Simulation summary

r²SCAN+rVV10 with HSE06 band edges gives interstitial Zn in In3AlAs4 in P-43m (an ordered alloy, with the pure elements as reservoirs) (remark: a lower state may be missing; not checked against measurements) a formation energy with Fermi level in mid gap of 1.06 eV and a most stable charge with Fermi level in mid gap of 2 e.
r²SCAN+rVV10 with HSE06 band edges predicts that a substitutional N impurity at the Te site in 2H-MoTe2 in P63/mmc (atoms exchanged with reservoirs of the pure elements) (remark: not checked against measurements) has a formation energy with Fermi level in mid gap of 0.95 eV and a most stable charge with Fermi level in mid gap of -1 e.
HSE06 predicts that a substitutional Ga impurity at the B site in cubic BAs in F-43m (atoms exchanged with reservoirs of the pure elements) (remark: not checked against measurements) has a formation energy with Fermi level in mid gap of 1.03 eV, a most stable charge with Fermi level in mid gap of 0.00 e and a formation energy with Fermi level at valence band top (charge 0) of 1.03 eV.
rev-vdW-DF2 with HSE06 band edges predicts that a substitutional P impurity at the Zr site in tetragonal ZrSiO4 in I41/amd (atoms exchanged with reservoirs of the pure elements) (remark: not checked against measurements) has a formation energy with Fermi level in mid gap of 9.49 eV and a most stable charge with Fermi level in mid gap of -1 e.
r²SCAN with HSE06 band edges gives an interstitial Fe atom in alpha-Ga2O3 (atoms exchanged with reservoirs of the pure elements) (remark: a lower state may be missing; an unsure finite-size correction; not checked against measurements) a formation energy with Fermi level in mid gap of 0.96 eV and a most stable charge with Fermi level in mid gap of 3 e.
HSE06 gives a substitutional Te impurity at the Sb site in B3 AlSb (atoms exchanged with reservoirs of the pure elements) (remark: not checked against measurements) a formation energy with Fermi level in mid gap of 0.04 eV, a most stable charge with Fermi level in mid gap of 1 e, a formation energy with Fermi level at valence band top (charge +1) of -0.84 eV and a formation energy with Fermi level at valence band top (charge -1) of 2.53 eV.
rev-vdW-DF2 with HSE06 band edges predicts that an interstitial N atom in monoclinic HfO2 in P21/c (atoms exchanged with reservoirs of the pure elements) (remark: a lower state may be missing; not checked against measurements) has a formation energy with Fermi level in mid gap of 4.15 eV and a most stable charge with Fermi level in mid gap of -1 e.
r²SCAN with HSE06 band edges gives interstitial C in rhombohedral BaTiO3 in R3m (with the pure elements as reservoirs) (remark: a lower state may be missing; not checked against measurements) a formation energy with Fermi level in mid gap of 1.87 eV and a most stable charge with Fermi level in mid gap of 4 e.
HSE06 predicts that a substitutional Mg impurity at the Al site in monoclinic InAl7N8 in Cm (ordered-alloy cell, site 2a, N coordination number 4, mean distance to these N atoms 1.91 Å, with elemental reference states as the atomic chemical potentials) (remark: a lower state may be missing; not checked against measurements) has a formation energy with Fermi level in mid gap of 1.91 eV, a most stable charge with Fermi level in mid gap of -1 e and a formation energy with Fermi level at valence band top (charge -1) of 4.18 eV.
rev-vdW-DF2 with HSE06 band edges predicts that an interstitial Mg atom in rutile SnO2 (atoms exchanged with reservoirs of the pure elements) (remark: a lower state may be missing; not checked against measurements) has a formation energy with Fermi level in mid gap of -3.71 eV and a most stable charge with Fermi level in mid gap of 2 e.
HSE06 gives a substitutional Ge impurity at the Ca site in cubic CaF2 in Fm-3m (atoms exchanged with reservoirs of the pure elements) (remark: not checked against measurements) a formation energy with Fermi level in mid gap of 6.65 eV, a most stable charge with Fermi level in mid gap of 0.00 e, a formation energy with Fermi level at valence band top (charge +2) of -1.69 eV, a formation energy with Fermi level at valence band top (charge 0) of 6.65 eV, a formation energy with Fermi level at valence band top (charge -1) of 14.66 eV and a formation energy with Fermi level at valence band top (charge -2) of 22.89 eV.
HSE06 gives a substitutional Ag impurity at the Ti site in anatase (TiO2) (atoms exchanged with reservoirs of the pure elements) (remark: a hybrid suits this metal reservoir poorly; not checked against measurements) a formation energy with Fermi level in mid gap of 12.40 eV, a most stable charge with Fermi level in mid gap of -2 e, a formation energy with Fermi level at valence band top (charge +3) of 10.03 eV, a formation energy with Fermi level at valence band top (charge +2) of 10.03 eV, a formation energy with Fermi level at valence band top (charge -1) of 14.26 eV and a formation energy with Fermi level at valence band top (charge -2) of 16.09 eV.
HSE06 gives Ru on C's site in C in Fd-3m (with the pure elements as reservoirs) (remark: a hybrid suits this metal reservoir poorly; not checked against measurements) a formation energy with Fermi level in mid gap of 8.73 eV, a most stable charge with Fermi level in mid gap of 0.00 e, a formation energy with Fermi level at valence band top (charge +1) of 8.60 eV, a formation energy with Fermi level at valence band top (charge 0) of 8.73 eV and a formation energy with Fermi level at valence band top (charge -1) of 13.65 eV.
r²SCAN+rVV10 with HSE06 band edges gives an interstitial Li atom in zinc blende InP in F-43m (atoms exchanged with reservoirs of the pure elements) (remark: a lower state may be missing; not checked against measurements) a formation energy with Fermi level in mid gap of -0.93 eV and a most stable charge with Fermi level in mid gap of 1 e.
r²SCAN+rVV10 with HSE06 band edges gives Ni on Mo's site in 3R-MoS2 in R3m (with the pure elements as reservoirs) (remark: not checked against measurements) a formation energy with Fermi level in mid gap of 4.54 eV and a most stable charge with Fermi level in mid gap of -1 e.
rev-vdW-DF2 with HSE06 band edges gives an interstitial B atom in orthorhombic HfZrO4 in Cmmm (atoms exchanged with reservoirs of the pure elements) (remark: a lower state may be missing; not checked against measurements) a formation energy with Fermi level in mid gap of -1.25 eV and a most stable charge with Fermi level in mid gap of 3 e.